Within PBE0-D3(BJ)/SMD//B3LYP-D4 with no outer waters, the aqueous conversion of [In(C7H6N2)(H2O)5]³⁺ (octahedral, singlet, ligand bound by 1 ring N, protonated at ring N) to [In(C7H6N2)(H2O)6]³⁺ (pentagonal bipyramidal, singlet, ligand bound by 1 ring N, protonated at ring N) (balanced by liquid water; ligand, in any protonation state: benzimidazole) (remark: not checked against measurements) is found to have a ΔG° at 25 °C of 26.5 kJ mol⁻¹. N_O at the 180° domain wall on (100) in polar orthorhombic HfO₂ (space group Pca2_1) (with the tetragonal pattern reversed and the polar layers in register, charge -1, defect at (0.25, 0.75, 0.25) of the non-polar parent's cell, 3-fold O site, one defect per 51 Å² of wall, wall moving with oxygen crossing the cation plane) was studied in LDA on r²SCAN+rVV10 geometries (remark: not checked against measurements; uncorrected for its images' field, which can attract the wall), where its migration barrier for the domain-wall step through the defect, easier direction equals 0.070 eV, its domain-wall step barrier through the defect, harder direction equals 0.262 eV, its highest overall energy barrier for domain-wall motion past the defect in the easier direction equals 0.203 eV and its overall DW propagation barrier across the defect site (harder direction) equals 0.262 eV. Within LAK + Landauer transport, Ta at the Σ9 (221)[1-10] symmetric tilt grain boundary in bcc Mo (substitutional solute on the Mo site, 1.12 atoms nm⁻²) (remark: the same calculation in r2SCAN missed its lab check on pure metals' clean boundaries; may not be converged) is found to have a solute contribution to the specific grain boundary resistance of -0.092 fΩ m², an AR of 0.852 fΩ m², a mean electron reflectance of 49.5 % and a G/A (Landauer) of 0.5812 ×10¹⁵ S/m². The etch step *WO + *F → WOF(g) (the W is an adatom, and takes F from the terrace) on W(110) with 0.9 F per nm² on its terrace (1.13 nm² cell) was studied in transition-state theory on r²SCAN+rVV10 (remark: not checked against measurements; the products lie above the transition state), where its log10 of the rate coefficient for barrier crossing in s⁻¹ at 25 °C equals -5.0, its log10 of the rate coefficient for barrier crossing in s⁻¹ at 250 °C equals 2.7 and its log10 of the rate coefficient for barrier crossing in s⁻¹ at 600 °C equals 6.8. Within PBE0-D3(BJ)//ωB97X-D3(BJ), gaseous BCl2(SMe) (name: dichloro(methanethiolato)borane) (remark: not checked against measurements) is found to have an ionization energy without geometry relaxation of 9.77 eV, an IP_ad of 9.43 eV, an EA (adiabatic) of 0.24 eV and a vertical detachment energy of the anion of 1.70 eV. The reaction Hf(NMe2)4 → Hf(NMe2)3* + NMe2* (Hf(NMe2)4 = tetrakis(dimethylamido)hafnium) at a full inhibitor layer of benzaldehyde (bound by benzaldehyde → C7H5O* + ½ H2; 2.5 per nm²), less one molecule per cell, on clean Ru(0001) (simulation cell cross-section 1.57 nm²) was studied in rev-vdW-DF2//r²SCAN+rVV10 (remark: not checked against measurements; the inhibitors move aside, over an unknown barrier), where its ΔETS (vs. separated reactants) equals 0.74 eV, its activation barrier relative to the adsorbed state equals 1.44 eV, its ΔETS, inhibited minus uninhibited surface, each at its best site equals 3.30 eV and its reaction energy before product desorption, relative to the separated reactants equals -1.33 eV. a bilayer of PtSSe (S-Pt-Se from the bottom) on H-MoTe2 sliding from AbA BaC to AbA CbA stacking (sites lettered from the bottom, anions in capitals, strained to a common lattice) was studied in HSE06-D3(BJ) on r²SCAN+rVV10 geometries (remark: not checked against measurements), where its change in the electrostatic potential discontinuity, top-side minus bottom-side vacuum equals -81.7 mV and its switchable P_2D (half the absolute change in vertical dipole per area) equals 0.362 pC/m. Within r²SCAN-D4//ωB97X-D3(BJ), cleavage of the SF–Br bond in gas-phase SFBr (remark: not checked against measurements) is found to have a dissociation energy at 0 K of 2.39 eV. Within LAK on r²SCAN geometries, Si₃Ge (space group P-4m2) with 4.17% of the Si atoms replaced by N (1.5×10²¹ cm⁻³) (ordered alloy, periodic array of neutral dopants, site beside 4 Si, at the undoped r2SCAN lattice, site symmetry m, no spin-orbit coupling) (remark: not checked against measurements; another form is close in energy, and other methods may prefer it) is found to have a net magnetic moment per dopant of 1 μ_B, an on-site magnetic moment of nitrogen of 0.07 μ_B and a spin moment on the atoms adjacent to N of 0.26 μ_B. gaseous GeMe3(SH) was studied in PBE0-D3(BJ), where its Ge-L bond length (L bound through C) equals 1.946 Å, its Ge-L bond length (L bound through S) equals 2.242 Å, its q(Ge) of the central atom, IAO equals 0.97 e and its Q_Bader of the central Ge equals 1.59 e. The vacancy neighboring fluorine at an interstitial site in diamond cubic Si [Fd-3m] (N↑ − N↓ equivalent to 0 μB at q = +1 and 1 μB at q = 0) was studied in HSE06 (remark: other motions may carry the capture; the carrier changes its orbital on the way; such barriers missed their lab check, and real ones can be far lower), where its activation barrier for capture of a hole at charge 0, Marcus model equals 0.09 eV. Within RPBE//rev-vdW-DF2, *MoO(NH)Cl → *MoOCl + *NH on β-Mo₂N(001) (Mo/N-terminated) (remark: this method puts whole depositions too far uphill) is found to have a reaction energy E_rxn, non-interacting separate adsorbates of -0.26 eV. Within HSE06 on r²SCAN geometries, a Zn atom (bonded to 4 O; 3.96 Å from the defect) at an O vacancy holding two H (charge +2; as one H on metal and a hydroxyl; the missing O was bonded to 1 In, 1 Ga and 2 Zn; nearest metals Ga at 1.8 Å, In at 2.1 Å, Zn at 2.4 Å, Zn at 2.5 Å and In at 3.5 Å) in a-InGaZnO₄ (cooling rate 270 K/ps) (remark: such values missed their lab check; a learned potential made the glass) is found to have a C_Q(⁶⁷Zn) of 24.1 MHz. Within r2SCAN, one additional O atom incorporated in an amorphous Ti₄₂Si₈N₅₀ matrix (in one cell, at the most stable site, with nearby atoms Si 1.61, Ti 1.87, N 2.56 Å away) (remark: a learned potential made the glass) is found to have a net Bader charge of the oxygen atom of -1.46 e, an approx. partial volume V_O of 1.6 Å3 and a largest single-atom displacement in the host matrix (species: Si) of 0.25 Å. the gas-phase dissociative ionization e⁻ + YH(NHMe)2 → Y(NHMe)2 + H⁺ + 2 e⁻ was studied in PBE0-D3(BJ)//ωB97X-D3(BJ) (remark: not checked against measurements), where its 0 K thermochemical threshold energy equals 16.52 eV. Within a collision-limit estimate on r²SCAN-D4//PBE0-D3(BJ), the gas-phase reaction InMe2(iPr-amd) → InMe2 + iPr-amd (iPr-amd: N,N'-diisopropylacetamidinato) (remark: not checked against measurements) is found to have an upper-bound log10 k(p→∞) at 200 °C, with k in s⁻¹ of -17.1, an upper-bound log10 k(p→∞) at 300 °C, with k in s⁻¹ of -10.5 and an upper-bound log10 k(p→∞) at 400 °C, with k in s⁻¹ of -5.8. A carbon dopant on a titanium site in rhombohedral BaO₃Ti [R3m] was studied in DD-RSH-CAM, where its r_min(C–O), charge state q = +4 equals 1.27 Å, its carbon displacement from the lattice site in the +4 charge state equals 0.91 Å, its r_min(C–O), charge state q = +3 equals 1.27 Å, its carbon displacement from the lattice site in the +3 charge state equals 0.86 Å, its r_min(C–O), charge state q = 0 equals 1.27 Å and its carbon displacement from the lattice site in the 0 charge state equals 0.98 Å. gaseous GeMe3(O2CH)⁻ (doublet, in loosely held pieces, anion of: (formato)trimethylgermane) was studied in ωB97X-D3(BJ) (remark: the ion is at best metastable), where its shortest Ge–C interatomic distance equals 1.958 Å and its shortest Ge–O interatomic distance equals 3.355 Å. the reaction SiCH3* + H* → CH4* + Si* on Ni-terminated δ-Ni2Si(100) (axes b < a < c) was studied in rev-vdW-DF2 (remark: this method missed its lab check), where its ETS − EIS, with the reactants adsorbed separately as the initial state equals 2.02 eV. Within B2GP-PLYP-D3(BJ)//ωB97X-D3(BJ), the production of OH⁻ plus WCl₃ by dissociative attachment of a free electron to vapor-phase WCl₃(OH) (remark: not checked against measurements) is found to have a 0 K thermochemical threshold energy of 2.49 eV. An O atom (bonded to 2 In and 1 Ga; 3.76 Å from the defect) at interstitial H (charge +1; as a hydroxyl; nearest metals Ga at 2.5 Å, In at 2.5 Å, In at 2.5 Å, Zn at 2.7 Å and In at 3.3 Å) in amorphous phase of In-Ga-Zn-O with 4:1:1 cation stoichiometry was studied in LAK on r²SCAN geometries (remark: such values missed their lab check; a learned potential made the glass), where its ¹⁷O quadrupolar coupling constant C_Q equals 4.12 MHz. the surface reaction PFO_ads → PF_ads + O_ads on single-crystal Ir(111) was studied in harmonic transition-state theory on RPBE//rev-vdW-DF2, where its log10 kf(200 °C) in s⁻¹ equals -4.7, its log10 kf(300 °C) in s⁻¹ equals -1.6, its log10 kf(400 °C) in s⁻¹ equals 0.6 and its log10 of the backward rate constant in site⁻¹ s⁻¹ at 300 °C and unit coverages equals 2.1. An unsupported 1.32-nm-thick nanosheet with (111) faces, made of Rh [Fm-3m] (6-atomic-layer-thick film) was studied in PBEsol on rescaled r²SCAN geometries (remark: functionals differ widely on its moments), where its maximum magnetic moment per atomic site equals 0.00 μ_B. A surface Ti atom (bonded to H and 5 N; 0.1 Å above the adsorbate-free surface's top heavy atom) beside reacted EtCOOH (split into C3H5O2 (on Ti) and H (on Ti)) on bare TiN (100) substrate (areal coverage of 0.86 per square nanometer) was studied in RPBE ΔSCF on r²SCAN+rVV10 geometries (remark: its lab check passed, but had no case like this; its calibration, in a metal, may not carry over; other products may be lower), where its binding energy Eb of the titanium 2p3/2 level with respect to the Fermi energy after calibration to one experimental line equals 454.95 eV. Within r2SCAN, GaN (wurtzite), Ca content 8.33% and Si content 8.33% of cation sites (zero stress, single Ga₄₀Ca₄Si₄N₄₈ SQS, monodomain state) (remark: not checked against measurements) is found to have a C11 of 317 GPa, a C12 of 123 GPa, a C13 of 102 GPa, a C33 of 339 GPa and a C44 of 84 GPa. The reaction O-H* + Ir(acac)3 → O-Ir(acac)2* + Hacac (first ligand exchange) on (0001)-oriented α-Al₂O₃ with a hydroxylated surface, 15.3 bridge-bonded OH per nm² (periodic surface cell, 1.37 nm²) was studied in ωB97M-V//r²SCAN+rVV10 (remark: r2SCAN+rVV10 missed its lab check on barriers; a higher saddle may lie on the way; a structure isn't fully relaxed; crowded by its periodic images), where its relative energy of the transition state (zero = separated reactants) equals 0.12 eV. A nitrogen dopant on an oxygen site neighboring hydrogen at an interstitial site in rutile GeO₂ [P4₂/mnm] (charge +1, spin 1/2, about Cs symmetry, nucleus: O with 3 Ge at 1.88 to 1.91 Å, 2.68 Å from the atom with the most spin, mean of 2 alike) was studied in HSE06, where its ¹⁷O Fermi contact term equals -1.65 MHz, its oxygen-17 anisotropic hyperfine constant b, defined by A∥ = a + 2b equals -2.49 MHz, its oxygen-17 quadrupole coupling constant (QCC) equals 7.73 MHz, its ηQ equals 0.09, its atomic spin population (Voronoi partitioning) equals 0.011 electrons and its PAW-sphere p spin population of the atom equals 0.009 electrons. the gas-phase DEA reaction e⁻ + PbCl → Pb⁻ + Cl was studied in PBE0-D3(BJ)//ωB97X-D3(BJ) (remark: not checked against measurements), where its 0 K thermochemical threshold energy equals 2.76 eV. an adsorbed niobium cluster of 4 atoms on single-layer MoS₂ (lowest-energy geometry found, no chemical reaction with the support) was studied in rev-vdW-DF2 (remark: the same calculation in r2SCAN+rVV10 missed its lab check; rests on an intact structure that is metastable against reacting with the surface; the program warned about an electronic state), where its binding energy per atom relative to free atoms (positive = bound) equals 4.96 eV. the aqueous cleavage of the Si-O bond of SiF3-OSi(OH)3 (a cluster model of SiO2) by OH⁻ (3 further explicit waters, etchant at 1 mol/L, associative path) was studied in DLPNO-CCSD(T)/CBS//B3LYP-D4 plus ωB97M-V/SMD solvation (remark: this method missed its lab check; the vibrations don't confirm a saddle), where its activation free energy ΔG‡ from the isolated reactants to TS1 at 25 °C (H transfer with formation of the Si-O bond) equals -13.6 kJ mol⁻¹. Ge-doped In₂O₃ (Ia-3, 9.5×10²⁰ cm⁻³, 3.12% of In sites substituted) (charge-neutral periodic doping, site bonded to 6 oxygen atoms, cell fixed to the undoped r2SCAN lattice, dopant site symmetry -3, no spin-orbit interaction) was studied in r2SCAN (remark: the same calculation in HSE06 missed its lab check; another form is close in energy, and other methods may prefer it), where its height of the Fermi level above the valence band top equals 2.754 eV, its absorption-edge blueshift equals 1.120 eV, its optical m* for n-type carriers equals 0.391 m_e and its unscreened Drude plasma energy equals 1.83 eV. Within r2SCAN, an extra Ga atom in phosphosilicate glass with one P to eight Si (defect charge 0, energetically preferred site of each cell, arithmetic mean over cells) (remark: the glass is a bond-switching model) is found to have a net Bader charge of Ga of 1.35 e and a total magnetization of 1 μ_B.